Simulation summary

Zr-Ni-Sn compound ZrNi₂Sn (space group P6₃/mmc), (10-10) face, 7.3 Å film
functional: HSEsol
DOS within ~0.2 eV of EF: 0.346 states/eV per atom